compound; system; functional; remark; result
a 6-atom Ru cluster on Si(111), with one CH3 on each top Si atom; lowest form found, unreacted with the surface; r²SCAN+rVV10; "this method missed its lab check; may include a change of the surface itself; an atom lies within the surface; includes the cost of raising sunken adatoms to the surface"; "binding energy per atom relative to isolated adatoms (positive = bound) -1.39 eV; E_detach (one atom to an isolated adatom) -0.05 eV"
cluster of 6 Ir atoms on the bare RuO2(110) surface; most stable configuration found, no reaction with the surface; r²SCAN+rVV10; "this method missed its lab check; rests on an intact structure that is metastable against reacting with the surface; the slab's magnetism may be an artefact"; "binding energy per atom relative to isolated adatoms (positive = bound) 1.87 eV; E_detach (one atom to an isolated adatom) 2.06 eV; dissociation energy into adsorbed 4-atom and 2-atom clusters 3.06 eV"
supported Al_6 cluster on bare β-phase Mo2N(001); most stable configuration found, no reaction with the surface; r²SCAN+rVV10; "this method missed its lab check; the slab's magnetism may be an artefact"; "binding energy per atom relative to isolated adatoms (positive = bound) 0.23 eV; E_detach (one atom to an isolated adatom) 0.21 eV; energy per metal atom referenced to the bulk phase of the metal -0.56 eV; E_bind per atom, free-atom reference (positive = stable) 4.30 eV; dissociation energy into adsorbed 4-atom and 2-atom clusters 0.38 eV; dissociation energy into adsorbed 3-atom and 3-atom clusters 0.14 eV"
Au2/Ti(0001); most stable configuration found, no reaction with the surface; RPBE; "the same calculation in r2SCAN+rVV10 missed its lab check; the slab's magnetism may be an artefact"; "binding energy per atom relative to isolated adatoms (positive = bound) -0.02 eV; E_detach (one atom to an isolated adatom) -0.05 eV; energy per metal atom referenced to the bulk phase of the metal -1.16 eV; E_bind per atom, free-atom reference (positive = stable) 3.62 eV"
Ir3/Cu(100); most stable configuration found, no reaction with the surface; PBEsol; "the same calculation in r2SCAN+rVV10 missed its lab check; rests on an intact structure that is metastable against reacting with the surface"; "binding energy per atom relative to isolated adatoms (positive = bound) 0.87 eV; E_detach (one atom to an isolated adatom) 1.57 eV; energy per metal atom referenced to the bulk phase of the metal 1.76 eV; E_bind per atom, free-atom reference (positive = stable) 6.62 eV"
cluster of 5 Ir atoms on the bare NiAl(110) surface; most stable configuration found, no reaction with the surface; RPBE; "the same calculation in r2SCAN+rVV10 missed its lab check; a larger cell may hold a lower, longer shape; rests on an intact structure that is metastable against reacting with the surface"; "binding energy per atom relative to isolated adatoms (positive = bound) 0.52 eV; E_detach (one atom to an isolated adatom) 0.72 eV; energy per metal atom referenced to the bulk phase of the metal 1.06 eV; E_bind per atom, free-atom reference (positive = stable) 5.47 eV; dissociation energy into adsorbed 3-atom and 2-atom clusters 0.88 eV"
6-atom Al cluster on a single sheet of h-BN; most stable configuration found, no reaction with the surface; HSE06+D3(BJ)//r²SCAN+rVV10; the same calculation in r2SCAN+rVV10 missed its lab check; "binding energy per atom relative to isolated adatoms (positive = bound) 1.66 eV; E_bind per atom, free-atom reference (positive = stable) 2.09 eV; dissociation energy into adsorbed 4-atom and 2-atom clusters 3.34 eV"
Ni5 cluster adsorbed on graphene; most stable configuration found, no reaction with the surface; PBEsol; the same calculation in r2SCAN+rVV10 missed its lab check; "binding energy per atom relative to isolated adatoms (positive = bound) 1.12 eV; E_detach (one atom to an isolated adatom) 1.44 eV; energy per metal atom referenced to the bulk phase of the metal 2.24 eV; E_bind per atom, free-atom reference (positive = stable) 3.21 eV; dissociation energy into adsorbed 3-atom and 2-atom clusters 3.03 eV"
a 6-atom Au cluster on bare WC(0001), ending in W; lowest form found, unreacted with the surface; PBEsol; "the same calculation in r2SCAN+rVV10 missed its lab check; a larger cell may hold a lower, longer shape"; "binding energy per atom relative to isolated adatoms (positive = bound) 0.13 eV; E_detach (one atom to an isolated adatom) 0.21 eV; energy per metal atom referenced to the bulk phase of the metal -0.44 eV; E_bind per atom, free-atom reference (positive = stable) 4.18 eV; dissociation energy into adsorbed 4-atom and 2-atom clusters 0.38 eV; dissociation energy into adsorbed 3-atom and 3-atom clusters 0.42 eV"
Ag_3/O-TiN(111) (full O layer on the next N sites); most stable configuration found, no reaction with the surface; PBEsol; "the same calculation in r2SCAN+rVV10 missed its lab check; an idealized termination"; "binding energy per atom relative to isolated adatoms (positive = bound) 0.68 eV; E_detach (one atom to an isolated adatom) 1.76 eV; energy per metal atom referenced to the bulk phase of the metal 1.31 eV; E_bind per atom, free-atom reference (positive = stable) 1.78 eV"
a 2-atom In cluster on W(110); lowest form found, unreacted with the surface; PBEsol; the same calculation in r2SCAN+rVV10 missed its lab check; "binding energy per atom relative to isolated adatoms (positive = bound) 0.12 eV; E_detach (one atom to an isolated adatom) 0.24 eV; E_bind per atom, free-atom reference (positive = stable) 3.43 eV"
a 3-atom Sn cluster on α-cristobalite SiO2(101) with 4.9 F per nm²; lowest form found, unreacted with the surface; r²SCAN+rVV10; this method missed its lab check; "binding energy per atom relative to isolated adatoms (positive = bound) 1.71 eV; E_detach (one atom to an isolated adatom) 2.87 eV; E_bind per atom, free-atom reference (positive = stable) 2.00 eV"
3-atom Au cluster on Ru(0001), with a full layer of H in fcc hollows; most stable configuration found, no reaction with the surface; r²SCAN+rVV10; "this method missed its lab check; rests on an intact structure that is metastable against reacting with the surface"; "binding energy per atom relative to isolated adatoms (positive = bound) 0.55 eV; E_detach (one atom to an isolated adatom) 1.51 eV"
Co_4/ML-MoSe2 (ML = monolayer); most stable configuration found, no reaction with the surface; PBEsol; "the same calculation in r2SCAN+rVV10 missed its lab check; rests on an intact structure that is metastable against reacting with the surface"; "binding energy per atom relative to isolated adatoms (positive = bound) 0.63 eV; E_detach (one atom to an isolated adatom) 1.28 eV; energy per metal atom referenced to the bulk phase of the metal 2.26 eV; E_bind per atom, free-atom reference (positive = stable) 3.56 eV; dissociation energy into adsorbed 2-atom and 2-atom clusters 1.17 eV"
a 4-atom Ag cluster on bare MgO(100); lowest form found, unreacted with the surface; PBEsol; the same calculation in r2SCAN+rVV10 missed its lab check; "binding energy per atom relative to isolated adatoms (positive = bound) 1.08 eV; E_detach (one atom to an isolated adatom) 1.74 eV; energy per metal atom referenced to the bulk phase of the metal 1.38 eV; E_bind per atom, free-atom reference (positive = stable) 1.71 eV; dissociation energy into adsorbed 2-atom and 2-atom clusters 0.98 eV"
Ta_5 on tetragonal W2N (β-Mo2N type), clean (001) surface; most stable configuration found, no reaction with the surface; r²SCAN+rVV10; "this method missed its lab check; rests on an intact structure that is metastable against reacting with the surface; the slab's magnetism may be an artefact; the surface is metastable, as it has a lower form"; "binding energy per atom relative to isolated adatoms (positive = bound) 0.84 eV; E_detach (one atom to an isolated adatom) 1.02 eV; energy per metal atom referenced to the bulk phase of the metal 0.75 eV; E_bind per atom, free-atom reference (positive = stable) 7.56 eV; dissociation energy into adsorbed 3-atom and 2-atom clusters 1.96 eV"
Cu_6 cluster on the clean α-Al2O3(0001) surface; most stable configuration found, no reaction with the surface; HSE06+D3(BJ)//r²SCAN+rVV10; "the same calculation in r2SCAN+rVV10 missed its lab check; the flat form isn't level"; "binding energy per atom relative to isolated adatoms (positive = bound) 1.41 eV; E_bind per atom, free-atom reference (positive = stable) 2.48 eV; dissociation energy into adsorbed 4-atom and 2-atom clusters 1.51 eV"
cluster of 3 Rh atoms on the bare TiC(100) surface; most stable configuration found, no reaction with the surface; r²SCAN+rVV10; "this method missed its lab check; rests on an intact structure that is metastable against reacting with the surface"; "binding energy per atom relative to isolated adatoms (positive = bound) 0.48 eV; E_detach (one atom to an isolated adatom) 0.67 eV; energy per metal atom referenced to the bulk phase of the metal 1.15 eV; E_bind per atom, free-atom reference (positive = stable) 4.64 eV"
3-atom titanium nucleus on clean θ-TaN(0001) (Ta-terminated); most stable configuration found, no reaction with the surface; PBEsol; the same calculation in r2SCAN+rVV10 missed its lab check; "binding energy per atom relative to isolated adatoms (positive = bound) 0.22 eV; E_detach (one atom to an isolated adatom) 0.49 eV; energy per metal atom referenced to the bulk phase of the metal -0.07 eV; E_bind per atom, free-atom reference (positive = stable) 5.89 eV"
6-atom Ru nanocluster on a single-layer 1T-HfS2 nanosheet; most stable configuration found, no reaction with the surface; rev-vdW-DF2; "the same calculation in r2SCAN+rVV10 missed its lab check; a larger cell may hold a lower, longer shape; rests on an intact structure that is metastable against reacting with the surface; the flat form isn't level"; "binding energy per atom relative to isolated adatoms (positive = bound) 0.21 eV; E_detach (one atom to an isolated adatom) -0.45 eV; energy per metal atom referenced to the bulk phase of the metal 2.04 eV; E_bind per atom, free-atom reference (positive = stable) 5.12 eV; dissociation energy into adsorbed 3-atom and 3-atom clusters -1.01 eV"
Cu_5 on clean monoclinic ZrO2(-111); most stable configuration found, no reaction with the surface; PBEsol; the same calculation in r2SCAN+rVV10 missed its lab check; "binding energy per atom relative to isolated adatoms (positive = bound) 1.30 eV; E_detach (one atom to an isolated adatom) 1.54 eV; energy per metal atom referenced to the bulk phase of the metal 1.33 eV; E_bind per atom, free-atom reference (positive = stable) 2.74 eV; dissociation energy into adsorbed 3-atom and 2-atom clusters 1.61 eV"
a 5-atom Pt cluster on bare monoclinic HfO2(-111); lowest form found, unreacted with the surface; rev-vdW-DF2; "the same calculation in r2SCAN+rVV10 missed its lab check; rests on an intact structure that is metastable against reacting with the surface"; "binding energy per atom relative to isolated adatoms (positive = bound) 1.29 eV; E_detach (one atom to an isolated adatom) 1.52 eV"
Ru3/Co(0001); most stable configuration found, no reaction with the surface; r²SCAN+rVV10; "this method missed its lab check; its magnetic state differs between methods"; "binding energy per atom relative to isolated adatoms (positive = bound) 0.27 eV; E_detach (one atom to an isolated adatom) 0.55 eV; energy per metal atom referenced to the bulk phase of the metal 1.47 eV; E_bind per atom, free-atom reference (positive = stable) 5.20 eV"
cluster of 4 Ti atoms on the bare AlN(10-10) surface; most stable configuration found, no reaction with the surface; PBEsol; "the same calculation in r2SCAN+rVV10 missed its lab check; the flat form isn't level"; "binding energy per atom relative to isolated adatoms (positive = bound) 0.56 eV; E_detach (one atom to an isolated adatom) 0.81 eV; energy per metal atom referenced to the bulk phase of the metal 0.90 eV; E_bind per atom, free-atom reference (positive = stable) 4.92 eV"
Al6/Rh(111); most stable configuration found, no reaction with the surface; PBEsol; "the same calculation in r2SCAN+rVV10 missed its lab check; a larger cell may hold a lower, longer shape"; "binding energy per atom relative to isolated adatoms (positive = bound) 0.22 eV; E_detach (one atom to an isolated adatom) 0.42 eV; energy per metal atom referenced to the bulk phase of the metal -1.17 eV; E_bind per atom, free-atom reference (positive = stable) 4.98 eV; dissociation energy into adsorbed 4-atom and 2-atom clusters 0.68 eV; dissociation energy into adsorbed 3-atom and 3-atom clusters 0.39 eV"
a 2-atom Cu cluster on bare α-MoO3(010); lowest form found, unreacted with the surface; PBEsol; "the same calculation in r2SCAN+rVV10 missed its lab check; may include a change of the surface itself"; "binding energy per atom relative to isolated adatoms (positive = bound) 0.14 eV; E_detach (one atom to an isolated adatom) 0.27 eV; energy per metal atom referenced to the bulk phase of the metal 0.94 eV; E_bind per atom, free-atom reference (positive = stable) 3.14 eV"
6-atom Cu cluster on the β-Si3N4(10-10) surface terminated by 4.5 NH2 and 4.5 NH per nm²; most stable configuration found, no reaction with the surface; HSE06+D3(BJ)//r²SCAN+rVV10; "the same calculation in r2SCAN+rVV10 missed its lab check; may include a change of the surface itself"; binding energy per atom relative to isolated adatoms (positive = bound) 1.25 eV
W3/Pt(111); most stable configuration found, no reaction with the surface; RPBE; the same calculation in r2SCAN+rVV10 missed its lab check; "binding energy per atom relative to isolated adatoms (positive = bound) 0.23 eV; E_detach (one atom to an isolated adatom) 1.02 eV; energy per metal atom referenced to the bulk phase of the metal 1.53 eV; E_bind per atom, free-atom reference (positive = stable) 6.12 eV"
W_n cluster (n = 6) on a clean wurtzite ZnO(10-10) slab; most stable configuration found, no reaction with the surface; PBEsol; "the same calculation in r2SCAN+rVV10 missed its lab check; a larger cell may hold a lower, longer shape; rests on an intact structure that is metastable against reacting with the surface"; "binding energy per atom relative to isolated adatoms (positive = bound) 3.68 eV; E_detach (one atom to an isolated adatom) 4.62 eV; energy per metal atom referenced to the bulk phase of the metal 2.60 eV; E_bind per atom, free-atom reference (positive = stable) 6.55 eV; dissociation energy into adsorbed 4-atom and 2-atom clusters 4.67 eV; dissociation energy into adsorbed 3-atom and 3-atom clusters 5.16 eV"
a 2-atom Zn cluster on monolayer WSe2; lowest form found, unreacted with the surface; HSE06+D3(BJ)//r²SCAN+rVV10; "the same calculation in r2SCAN+rVV10 missed its lab check; the program warned about an electronic state"; "binding energy per atom relative to isolated adatoms (positive = bound) -0.06 eV; E_detach (one atom to an isolated adatom) -0.12 eV; E_bind per atom, free-atom reference (positive = stable) 0.37 eV"
Ag5/Ta(110); most stable configuration found, no reaction with the surface; PBEsol; the same calculation in r2SCAN+rVV10 missed its lab check; "binding energy per atom relative to isolated adatoms (positive = bound) 0.05 eV; E_detach (one atom to an isolated adatom) 0.08 eV; energy per metal atom referenced to the bulk phase of the metal -0.32 eV; E_bind per atom, free-atom reference (positive = stable) 3.40 eV; dissociation energy into adsorbed 3-atom and 2-atom clusters 0.12 eV"